Computed values

With BLYP, we obtain for orthorhombic NiFeB2 [#31] (remark: doubtful) a density of states N(E) averaged over approximately EF ± 0.2 eV of 0.535 states/eV per atom. With DFT-PBEsol, we obtain for monoclinic ReVSi4 [#12] a density of states N(E) averaged over approximately EF ± 0.2 eV of 0.149 states/eV per atom. Calculations on rhombohedral Ta3Zr2 [#166] with RPBE yield a density of states N(E) averaged over approximately EF ± 0.2 eV of 1.629 states/eV per atom. With DFT (r2SCAN), we obtain for a film with its surfaces parallel to the (0001) planes of VSi2 (approximately 8 Å thick) (remark: doubtful) a density of states N(E) averaged over approximately EF ± 0.2 eV of 0.943 states/eV per atom. Calculations on the (100) tetragonal TiNbO4 surface [#119] (slab thickness = 7.8 Å) with DFT-PBEsol (remark: doubtful) yield a density of states N(E) averaged over approximately EF ± 0.2 eV of 0.178 states/eV per atom. Calculations on the (10-10) rhombohedral ordered Zr0.5Hf0.5C surface [#166] (slab thickness = 4.7 Å) with DFT-PBEsol yield a density of states N(E) averaged over approximately EF ± 0.2 eV of 0.862 states/eV per atom. With PW91, we obtain for a film with its surfaces parallel to the (110) planes of Al (around 7 angstroms thick, outermost aluminum swapped out for indium) a density of states N(E) averaged over approximately EF ± 0.2 eV of 0.505 states/eV per atom. With DFT-PBE, we obtain for a film with its surfaces parallel to the (001) planes of WGeSi (~12 Å thick ({110} of the parent tetragonal lattice), outermost Ge replaced by Ta) a density of states N(E) averaged over approximately EF ± 0.2 eV of 0.440 states/eV per atom. With DFT-PBE, we obtain for a film with its surfaces parallel to the (100) planes of MoW2Si6 (~12 Å thick ({112} of the parent tetragonal lattice), outermost Si replaced by Al) a density of states N(E) averaged over approximately EF ± 0.2 eV of 0.553 states/eV per atom. Calculations on the (11-20) hexagonal CoMn surface [#187] (slab thickness = 7.3 Å) with WC (remark: doubtful) yield a density of states N(E) averaged over approximately EF ± 0.2 eV of 1.972 states/eV per atom. Calculations on orthorhombic NiPtGe2 [#31] with WC yield a density of states N(E) averaged over approximately EF ± 0.2 eV of 0.341 states/eV per atom. Calculations on a sheet of 1T-TiSe2 [P-3m1] (2 layers) with PBE+D3(BJ) yield a density of states N(E) averaged over approximately EF ± 0.2 eV of 0.284 states/eV per atom. Calculations on a sheet of HfTe2 [P-3m1] (5 layers) with DFT (LDA) yield a density of states N(E) averaged over approximately EF ± 0.2 eV of 0.305 states/eV per atom. With PBE+D3(BJ), we obtain for monoclinic PdTa2S6 [#12] a density of states N(E) averaged over approximately EF ± 0.2 eV of 0.140 states/eV per atom. With DFT (LDA), we obtain for the (110) rock salt ZrN surface (slab thickness = 9.7 Å) a density of states N(E) averaged over approximately EF ± 0.2 eV of 0.354 states/eV per atom. With revPBE, we obtain for a (001) film of Pb (about 7 Å thick, with Sb for the outermost Pb) a density of states N(E) averaged over approximately EF ± 0.2 eV of 0.711 states/eV per atom. Calculations on the (11-20) hexagonal AgNi surface [#187] (slab thickness = 8.1 Å) with DFT-PBEsol (remark: doubtful) yield a density of states N(E) averaged over approximately EF ± 0.2 eV of 1.165 states/eV per atom. With DFT-PBE, we obtain for the (101) surface of SrFe2As2 [I4/mmm] (7.5 Å film) (remark: doubtful) a density of states N(E) averaged over approximately EF ± 0.2 eV of 0.899 states/eV per atom. With DFT-PBEsol, we obtain for the (010) orthorhombic ordered Zr0.5Ti0.5Si surface [#26] (slab thickness = 15.5 Å) a density of states N(E) averaged over approximately EF ± 0.2 eV of 0.632 states/eV per atom. Calculations on the (100) monoclinic NbTa2C3 surface [#12] (slab thickness = 6.7 Å) with DFT-PBEsol yield a density of states N(E) averaged over approximately EF ± 0.2 eV of 0.322 states/eV per atom. Calculations on the (11-20) hexagonal PdCo surface [#187] (slab thickness = 5.3 Å) with DFT-PBEsol yield a density of states N(E) averaged over approximately EF ± 0.2 eV of 1.374 states/eV per atom, a spin polarization near the Fermi level of -77.45 % and a largest on-site spin moment of 2.016 μ_B. With DFT-PBE, we obtain for tetragonal Ni2SrGe2 [#139] a density of states N(E) averaged over approximately EF ± 0.2 eV of 0.664 states/eV per atom. Calculations on the (10-10) L1₁-ordered CuPt surface (slab thickness = 5.5 Å) with DFT-PBE yield a density of states N(E) averaged over approximately EF ± 0.2 eV of 0.835 states/eV per atom. With DFT-PBE, we obtain for inverse Heusler NiFe2Si a density of states N(E) averaged over approximately EF ± 0.2 eV of 0.861 states/eV per atom, a Fermi-surface average of vF of 3.057 10⁵ m/s, a spin polarization near the Fermi level of -48.67 % and a largest on-site spin moment of 2.625 μ_B. With AM05, we obtain for fluorite-type CoSi2 [Fm-3m] a density of states N(E) averaged over approximately EF ± 0.2 eV of 0.336 states/eV per atom and a Fermi-surface average of vF of 7.631 10⁵ m/s. With optB88-vdW, we obtain for orthorhombic SnAg3 a density of states N(E) averaged over approximately EF ± 0.2 eV of 0.272 states/eV per atom. Calculations on trigonal Pd2Rh [#164] with DFT (r2SCAN) yield a density of states N(E) averaged over approximately EF ± 0.2 eV of 1.879 states/eV per atom and a Fermi-surface average of vF of 2.943 10⁵ m/s. Calculations on the (100) tetragonal NiCoHfSi2 surface [#119] (slab thickness = 3.7 Å) with RPBE yield a density of states N(E) averaged over approximately EF ± 0.2 eV of 0.577 states/eV per atom. With DFT-PBE, we obtain for monoclinic Ni3Pt2 [#12] a density of states N(E) averaged over approximately EF ± 0.2 eV of 1.453 states/eV per atom, a spin polarization near the Fermi level of -66.00 % and a largest on-site spin moment of 0.750 μ_B. Calculations on trigonal PtSeTe [#156] with DFT-PBE yield a density of states N(E) averaged over approximately EF ± 0.2 eV of 0.332 states/eV per atom. Calculations on the (10-11) trigonal Co2PdSi6 surface [#164] (slab thickness = 6.2 Å) with DFT (LDA) yield a density of states N(E) averaged over approximately EF ± 0.2 eV of 0.329 states/eV per atom. With rev-vdW-DF2, we obtain for the (11-20) surface of theta-TaN [P-6m2] (10.2 Å film) a density of states N(E) averaged over approximately EF ± 0.2 eV of 0.419 states/eV per atom.